First-principles data

Formula, Space group, Theory, Magnetic moment [μB/atom]
AgB4Ba4Li2NaS12, Pc, HSE, 0.00